Computed values

| crystal | symmetry | system | method | remark | result |
|---|---|---|---|---|---|
| Ca3PdGa3Sn2 | P-62m | - | DFT-PBEsol | doubtful | average DOS within approximately ±0.2 eV of the Fermi level 0.341 states/eV per atom |
| NbSnS2Se2 | C2/m | +4.5% shear strain between [010] and [001] | r2SCAN+D3(BJ) | - | average DOS within approximately ±0.2 eV of the Fermi level 0.421 states/eV per atom; E_strain 6.426 meV atom⁻¹; shearing stress (τ) 1.941 GPa |
| Mg2Co2CuO5 | Amm2 | - | DFT-PBEsol | doubtful: it relaxed to a cell whose proportions differ from the given one's by over 8% | average DOS within approximately ±0.2 eV of the Fermi level 0.654 states/eV per atom; degree of spin polarisation around E_F -64.62 %; largest local magnetic moment (spin contribution) 1.543 μB |
| MgTiZn | P4/nmm | on the lattice of MgHfZn | r2SCAN+rVV10 | - | average DOS within approximately ±0.2 eV of the Fermi level 0.660 states/eV per atom |
| CuLaPd | P-62m | - | DFT-PBEsol | - | average DOS within approximately ±0.2 eV of the Fermi level 0.517 states/eV per atom |
| NbC | P-6m2 | +1.6% uniaxial strain along [0001], other dimensions held | DFT (r2SCAN) | - | average DOS within approximately ±0.2 eV of the Fermi level 0.808 states/eV per atom; Fermi-surface average of v_F 3.677 10⁵ m/s; E_strain 5.935 meV atom⁻¹; σ (uniaxial, tension positive) 10.63 GPa |
| Ni2Se | Cmcm | +2% uniaxial strain along [001] | DFT (LDA) | - | average DOS within approximately ±0.2 eV of the Fermi level 1.131 states/eV per atom |
| V3Co4Si | Pmmm | - | SOGGA | - | average DOS within approximately ±0.2 eV of the Fermi level 0.916 states/eV per atom; degree of spin polarisation around E_F 60.20 %; largest local magnetic moment (spin contribution) 1.314 μB |
| Ba3Au4In2 | C2/m | -1.6% uniaxial strain along [010] | DFT (r2SCAN) | - | average DOS within approximately ±0.2 eV of the Fermi level 0.603 states/eV per atom; E_strain 0.625 meV atom⁻¹; σ (uniaxial, tension positive) -0.365 GPa |
| NbW2Mo4 | C2/m | at 16 GPa | r2SCAN+rVV10 | - | average DOS within approximately ±0.2 eV of the Fermi level 0.440 states/eV per atom |
| Ta2PdSb3 | P-4m2 | - | DFT (LDA) | - | average DOS within approximately ±0.2 eV of the Fermi level 0.648 states/eV per atom |
| ScIr2Ga4 | R-3m | - | DFT (r2SCAN) | - | average DOS within approximately ±0.2 eV of the Fermi level 0.419 states/eV per atom; G_Hill 45.79 GPa; VRH Young's modulus 125.1 GPa; elastic constant C11 250.8 GPa; elastic constant C12 148.6 GPa; elastic constant C13 90.18 GPa |
| 1T-NbSe2 | - | -2.4% uniaxial strain along [1-100] | r2SCAN+rVV10+SOC | - | average DOS within approximately ±0.2 eV of the Fermi level 0.550 states/eV per atom; Fermi-surface average of v_F 4.845 10⁵ m/s |
| tetragonal Mo2B | I4/mcm | - | rSCAN | - | average DOS within approximately ±0.2 eV of the Fermi level 0.657 states/eV per atom |
| Co4PtAl5 | P4/mmm | -0.8% biaxial strain in the (001) plane | DFT-PBEsol | - | average DOS within approximately ±0.2 eV of the Fermi level 0.325 states/eV per atom; E_strain 1.338 meV atom⁻¹; mean biaxial stress (tension positive) -2.287 GPa |
| Co2Ag3Ru3 | Amm2 | - | hybrid DFT (HSE06) | - | average DOS within approximately ±0.2 eV of the Fermi level 0.418 states/eV per atom; degree of spin polarisation around E_F -22.78 %; largest local magnetic moment (spin contribution) 2.183 μB |